At the DFT-PBEsol level, BaAg3Ga [I4mm] shows a formation energy per atom of -0.22 eV atom⁻¹.
At the DFT-PBEsol level, trigonal BaLaSi₂Zn₂ [P3̄m1, No. 164] ((0001) plane strained biaxially by -2%) (remark: without LO-TO splitting) shows a maximum zone-center phonon frequency (no LO-TO splitting) of 332 cm⁻¹.
According to DFT-PBEsol, Ga5AlNP5 [Cm] has a volume per atom of 18.6 Å³/atom.
At the DFT-PBEsol level, orthorhombic ordered Hf₀.₅Ti₁.₅Ge [Fmm2, No. 42] shows a bulk modulus B0 of 139 GPa.
According to PET-OMAD-S (machine-learned potential), Al7In [Fm-3m] has a lowest zone-center optical phonon frequency (negative if imaginary) of 81.33 cm⁻¹.
According to GLLB-SC, cubic F₆GeK₂ has a calculated band gap Eg of 10.91 eV.
At the GLLB-SC level, tetragonal BaN₂Ti [I4̄2d, No. 122] shows a hole effective mass mh* harmonically averaged over directions of 0.747 m_e.
According to DFT-PBEsol, IrPtSi2 [Pmn21] (remark: without LO-TO splitting) has a maximum zone-center phonon frequency (no LO-TO splitting) of 448 cm⁻¹.
According to hybrid DFT (HSE06), Ti4PtPd [P4/mmm] (remark: without LO-TO splitting) has a maximum zone-center phonon frequency (no LO-TO splitting) of 336 cm⁻¹.
According to HSEsol, tetragonal ordered Zn₂Se₀.₅S₀.₅Po [I4̄, No. 82] has a lowest zone-center optical phonon frequency (negative if imaginary) of 52.34 cm⁻¹.
At the rVV10 level, Sn3PbCl4I4 [P1] (remark: doubtful: it relaxed to a cell whose proportions differ from the given one's by over 8%) shows a hole effective mass mh* harmonically averaged over directions of 1.342 m_e, a VRH shear modulus G of 4.95 GPa, a Young's modulus (Voigt–Reuss–Hill average) of 13.67 GPa, a maximum zone-centre phonon frequency ω_max of the modelled cell of 188.1 cm⁻¹, an alloy formation enthalpy from the C2/m parent compounds PbClI and SnClI of 0.159 meV atom⁻¹ and a VRH Poisson's ratio of 0.382.
At the MACE-MPA-0 (machine-learned potential) level, AgBiCl₆Cs₂ double perovskite ((001) plane strained biaxially by -1.6%) shows a ΔE vs. the undeformed cell of 1.786 meV atom⁻¹ and a direction-averaged in-plane stress σip (positive for tension) of -0.585 GPa.